Experimentally, Cu (Fm-3m) has a mean surface energy of 1.78 J/m². Within r2SCAN+D3(BJ), the (001) fcc Cu surface (3.6 Å thick film) (remark: doubtful: it includes the strain energy of another functional's geometry) is found to have a surface formation energy of 2.1 J m⁻².

Sulfur-site bromine (Br_S) in a sheet of ZrS2 (substituted fraction x = 1/24) was studied in GGA-PBEsol, where its unit-cell parameter a equals 3.628 Å, its geometric thickness (center to center of the outermost atoms) equals 3.161 Å, its average nearest-neighbor distance at the 3-coordinate dopant site equals 2.829 Å and its areal strain based on area per atom equals -0.265 %.

Within HSE, a neutral titanium vacancy (V_Ti) (site 2 of 2) in HfTi3O8 [Immm] (36-atom simulation cell) is found to have a calculated electronic gap between occupied and empty levels of 0.000 eV.

the (100) PtNiGeSi surface [P2_1] (9.7 Å thick film) was studied in r²SCAN, where its density of electronic states g(E) within roughly 0.2 eV on either side of the Fermi level equals 0.447 states/eV per atom.